Calculated properties

formula & symmetry & case & theory & remark & conductance in the ballistic limit [G₀] & area-normalized ballistic conductance [×10¹⁵ S/m²] & ballistic conductance per unit area normalised by its bulk value & (σ/τ)/(σ/τ)_bulk at equal constant τ \\
\hline
cubic RuSi (ruthenium silicide) & No. 221 & isolated [110] wire in vacuum, 0.96 nm in diameter,, 24 atoms per unit cell, composition Ru$_{12}$Si$_{12}$, T = 300 K, transport along the wire axis & RPBE on rescaled r2SCAN geometries & not checked against measurements & 6.95 & 0.731 & 1.66 & 0.882 \\